Calculated properties

The (100) surface of Pt2PdB [Cmcm] (8.4 Å film) was studied in DFT-r2SCAN (remark: doubtful: the cell, or its vacuum, may be too small for this result), where its work function Φ equals 5.16 eV.

The neutral O self-interstitial (O(i)) in Cd2SnSi2O8 [C2/m, #12] (26-atom supercell, elemental reference states) was studied in DFT-PBEsol, where its energy of formation equals 0.98 eV.

Within DFT-HSE06, La at the Zr position (La(Zr)) in ZrTiNi2Ge2 [R3m, #160] (substituted fraction x = 1/4) is found to have a calculated maximum gap around the Fermi energy of 0.638 eV and a calculated occupied-unoccupied gap of 0.000 eV.

a ZrTi4Ir(0 1 0) slab [C2/m, #12] (4.5-Å-thick slab) was studied in r2SCAN+SOC, where its calculated E_gap equals 0.00 eV.

Within DFT-r2SCAN, YZnRhGe2 [I-4m2, #119] is found to have a unit-cell edge length a of 4.024 Å and a length of lattice vector c of 10.81 Å.

Within EAM (force field), the (11-20) surface of CoCu5Al [R3m] (6.4 Å film) is found to have a γ_surf of 1.68 J/m².

Within DFT-r2SCAN, an YRh2Sn(1 0 0) slab [I4/mmm, #139] (4.5-Å-thick slab) is found to have a γ_surf of 1.08 J/m².

Within SCAN, a neutral missing Br atom (v(Br)) in TlBr [Cmcm, #63] (calculated in a cell of 24 atoms) is found to have a net spin magnetization integrated over the cell of 0.907 Bohr magnetons and a largest local magnetic moment (spin contribution) of 0.083 Bohr magnetons.

HfZr4TiN6 [P4mm] was studied in r2SCAN+SOC, where its mean density of states in a window of roughly ±0.4 eV centred on E_F equals 0.353 states/eV per atom.

Within DFT-HSE06, As at the Al position (As(Al)) in α-Ti3AlC2 (substituted fraction x = 1/8) is found to have a mean density of states in a window of roughly ±0.4 eV centred on E_F of 0.231 states/eV per atom.

a Nb2WMo6(0 0 1) slab [C2/m, #12] (9.8-Å-thick slab) was studied in DFT-r2SCAN, where its γ_surf equals 3.16 J/m².

HfMoGe [Pnma, #62] was studied in rMS-RPBEl, where its mean density of states in a window of roughly ±0.4 eV centred on E_F equals 0.440 states/eV per atom.

Within optB88-vdW, an atomically thin sheet of Hf4ZrS4Se6 [Cm, #8] (layer number N = 1) is found to have a calculated E_gap of 0.79 eV.

Within vdW-DF3-opt1, a neutral Cu antisite on the Rh site (Cu(Rh)) (site 1 of 2) in Rh3Cu [I4/mmm, #139] (calculated in a cell of 32 atoms) is found to have a mean density of states in a window of roughly ±0.4 eV centred on E_F of 1.252 states/eV per atom.

Within optB88-vdW, Fe4S2TeSe [P4mm] (remark: doubtful: it includes the strain energy of another functional's geometry) is found to have an energy relative to the composition-weighted average of Fe2SSe and Fe2STe in their P4mm forms of 0.874 meV per atom.

Within DFT-r2SCAN, a Ti4C2SbP(11-20) slab [P-6m2, #187] (4.8-Å-thick slab) is found to have a work function Φ of 4.19 eV.

an AgAt(1 1 0) slab [F-43m, #216] (14.1-Å-thick slab) was studied in optB86b-vdW (remark: doubtful: it includes the strain energy of another functional's geometry), where its γ_surf equals 0.14 J/m².

A sheet of As2O3 [C2] (2 layers) was studied in HSE12s, where its calculated E_gap equals 5.07 eV. Experiment gives bulk As2O3 (phase not stated) a band gap of 4.0 eV.

Within DFT (LDA), Fe2Co3Ge [P-3m1, #164] is found to have a mean density of states in a window of roughly ±0.2 eV centred on E_F of 1.161 states/eV per atom, a spin polarisation of the electronic states near the Fermi level of -61.25 % and a largest local magnetic moment (spin contribution) of 2.589 Bohr magnetons.

A neutral W vacancy in B2 WMo [Pm-3m] (32-atom cell, Mo-rich) was studied in DFT-r2SCAN, where its energy of formation equals 3.38 eV.

Within DFT-PBEsol, a (001)-oriented film of Pd2Ni (≈12-Å-thick layer, film plane {110} in the underlying cubic frame, outermost Pd exchanged for Cu) is found to have a mean density of states in a window of roughly ±0.2 eV centred on E_F of 1.432 states/eV per atom, a spin polarisation of the electronic states near the Fermi level of -68.78 % and a largest local magnetic moment (spin contribution) of 0.841 Bohr magnetons.

Within MACE-MPA-0 (machine-learned potential), SrYZn2Ga2 [P-3m1] is found to have a softest optical mode frequency at q = 0 (negative if unstable) of 73.83 cm-1.

Within TM, Sb at the Be position (Sb(Be)) in BeCN2 [I-42d, #122] (substituted fraction x = 1/12) is found to have a net spin magnetization integrated over the cell of 1 Bohr magnetons and a largest local magnetic moment (spin contribution) of 0.343 Bohr magnetons.

Within PET-OMAD-S (machine-learned potential), a neutral Sn antisite on the Zn site (Sn(Zn)) in TiNbZnSn [Pmmm, #47] (32-atom supercell, elemental reference states) is found to have an energy of formation of 0.57 eV.

Within EAM (force field), the (100) surface of FeCo5Ni2 [I4/mmm] (6.9 Å film) is found to have a γ_surf of 1.98 J/m².

Within r2SCAN+SOC, a WMo3C4(1 0 0) slab [Pmn2_1, #31] (7.2-Å-thick slab) (remark: doubtful: it includes the strain energy of another functional's geometry) is found to have a γ_surf of 3.66 J/m².

Si6Ge5C [P31m, #157] was studied in GFN1-xTB (tight binding), where its VRH shear modulus G equals 45.40 GPa, its modulus of elasticity (Hill average) equals 116.8 GPa, its energy relative to the composition-weighted average of SiC and SiGe in their P63mc forms equals 36.65 meV per atom, its Poisson's ratio ν_H in the Hill approximation equals 0.286, its Vickers hardness H_V from an empirical formula equals 6.855 GPa and its polycrystalline longitudinal elastic wave velocity v_l equals 6.433 km/s.

Within DFT-PBEsol, a Nb4CrN5(1 0 0) slab [I4/m, #87] (3.4-Å-thick slab) is found to have an average nearest-neighbor distance ⟨d_NN⟩ of 1.996 Å, a geometric slab thickness excluding atomic radii of 3.011 Å and a shortest interatomic distance of 1.944 Å.

Within DFT-HSE06, Ca3PbGe2O8 [C2, #5] is found to have a calculated E_gap of 4.24 eV.

Within DFT-r2SCAN, an Ag3Cu(0 0 1) slab [P4/nmm, #129] (15.3-Å-thick slab) is found to have an average nearest-neighbor distance ⟨d_NN⟩ of 2.720 Å, a geometric slab thickness excluding atomic radii of 13.19 Å and a shortest interatomic distance of 2.458 Å.

Sr at the Ba position (Sr(Ba)) (6-fold site) in Ba4RhO6 [I4/mmm, #139] (substituted fraction x = 1/12) was studied in DFT-PBEsol, where its mean density of states in a window of roughly ±0.4 eV centred on E_F equals 0.351 states/eV per atom.

A neutral Si vacancy (site 1 of 3) in Ge3Si [P3] (72-atom cell, Ge-rich) was studied in DFT-HSE06 (remark: doubtful: it includes the strain energy of another functional's geometry), where its energy of formation equals 3.29 eV.